DFT results

When a complex of a Ga vacancy defect and an In-on-Ga substitution (VGa–InGa) in wurtzite gallium nitride [P6_3mc] (charge -2, spin 1/2, about Cs symmetry, nucleus: Ga with 4 N at 1.93 to 1.96 Å, 3.02 Å from the atom with the most spin) is calculated with HSE06 (remark: the isotropic part lacks core polarization), the ⁶⁹Ga A-tensor eigenvalue of least magnitude is -7.65 MHz, the intermediate-magnitude principal value of the ⁶⁹Ga hyperfine tensor is -8.29 MHz and the ⁶⁹Ga A-tensor eigenvalue of largest magnitude is -8.59 MHz.